{"formula": "bare buckled-dimer Si(100), p(2×2) cell, following HBr adsorption to 5.1 × 10¹⁴ molecules cm⁻²", "case": "removal of one surface atom as SiBr2(g), surface unit cell of 1.18 nm²", "xc": "r2SCAN+rVV10", "remark": "not checked against measurements; a rebuilt layer, which a real surface needn't reach; an upper bound", "minimum removal energy over the sites sampled, any ligands coming from the surface [eV]": 2.05}
{"formula": "α-MoO3(010) (initially bare) at a coverage of 1.5 HCl/nm²", "case": "removal of one surface atom as H2O(g), surface unit cell of 1.29 nm²", "xc": "rev-vdW-DF2//r2SCAN+rVV10", "remark": "not checked against measurements; an upper bound; the slab may be too thin", "minimum removal energy over the sites sampled, any ligands coming from the surface [eV]": 0.99}
{"formula": "O/Rh(111) with 16.1 O atoms nm⁻² adsorbed on the originally clean surface", "case": "removal of one surface atom as Rh(g), surface unit cell of 0.75 nm²", "xc": "RPBE//r2SCAN+rVV10", "remark": "not checked against measurements; an upper bound; its electronic state is in doubt; r2SCAN+rVV10's magnetism here may be an artefact", "minimum removal energy over the sites sampled, any ligands coming from the surface [eV]": 5.48}
{"formula": "initially bare monoclinic HfO2 (-111) surface at a HCl coverage of 3.1 nm⁻²", "case": "removal of one surface atom as H2O(g), surface unit cell of 1.31 nm²", "xc": "rev-vdW-DF2//r2SCAN+rVV10", "remark": "not checked against measurements; a rebuilt layer, which a real surface needn't reach; an upper bound", "minimum removal energy over the sites sampled, any ligands coming from the surface [eV]": 1.25}
{"formula": "CoSi2(111) (Si/Co/Si trilayer termination) + 8.2 Br/nm² (adsorbed on the bare surface)", "case": "removal of one surface atom as SiBr4(g), surface unit cell of 1.10 nm²", "xc": "r2SCAN+rVV10", "remark": "not checked against measurements; an upper bound", "minimum removal energy over the sites sampled, any ligands coming from the surface [eV]": 4.24}
{"formula": "initially bare tetragonal SrTiO3(001), TiO2-ended, after replacing 5.0 O per nm² by 2 Cl each", "case": "removal of one surface atom as SrCl2(g), 1.21 nm² cell", "xc": "RPBE//r2SCAN+rVV10", "remark": "not checked against measurements; a rebuilt layer, which a real surface needn't reach; an upper bound", "minimum removal energy over the sites sampled, any ligands coming from the surface [eV]": 3.12}
{"formula": "initially clean ZrN(100) after O-for-N substitution at 4.8 nm⁻²", "case": "removal of one surface atom as NO(g), surface unit cell of 0.84 nm²", "xc": "r2SCAN+rVV10", "remark": "not checked against measurements; an upper bound", "minimum removal energy over the sites sampled, any ligands coming from the surface [eV]": 10.94}
{"formula": "hydroxylated α-Al2O3(1-102), with 4.1 terminal OH and 4.1 bridging OH per nm², after adsorbing 0.8 HCl per nm²", "case": "removal of one surface atom as H2O(g), surface unit cell of 1.22 nm²", "xc": "RPBE//r2SCAN+rVV10", "remark": "not checked against measurements; an upper bound; the starting surface has a lower form", "minimum removal energy over the sites sampled, any ligands coming from the surface [eV]": 1.13}
{"formula": "4H-SiC(11-20) + 11.2 HCl/nm² (adsorbed on the bare surface)", "case": "removal of one surface atom as SiCl3(g), surface unit cell of 1.07 nm²", "xc": "HSE06//r2SCAN+rVV10", "remark": "not checked against measurements; a rebuilt layer, which a real surface needn't reach; an upper bound", "minimum removal energy over the sites sampled, any ligands coming from the surface [eV]": 3.45}
{"formula": "surface formed by adsorbing HF on bare rutile GeO2(110) at an areal density of 3.7 nm⁻²", "case": "removal of one surface atom as GeF4(g), surface unit cell of 1.07 nm²", "xc": "HSE06//r2SCAN+rVV10", "remark": "not checked against measurements; an upper bound; sensitive to the slab's thickness", "minimum removal energy over the sites sampled, any ligands coming from the surface [eV]": 5.01}
{"formula": "initially bare WO3(001) (monoclinic phase), 1.8 O/nm² exchanged, 2 Br in for every O out", "case": "removal of one surface atom as WO2Br2(g), surface unit cell of 1.08 nm²", "xc": "rev-vdW-DF2//r2SCAN+rVV10", "remark": "not checked against measurements; an upper bound", "minimum removal energy over the sites sampled, any ligands coming from the surface [eV]": 3.16}
{"formula": "cubic TaN(100), initially unterminated, after 7.8 N/nm² were exchanged for 2 O each", "case": "removal of one surface atom as TaO(g), surface unit cell of 0.77 nm²", "xc": "rev-vdW-DF2//r2SCAN+rVV10", "remark": "not checked against measurements; a rebuilt layer, which a real surface needn't reach; an upper bound; r2SCAN+rVV10's magnetism here may be an artefact; the slab may be too thin; the starting surface has a lower form", "minimum removal energy over the sites sampled, any ligands coming from the surface [eV]": 7.19}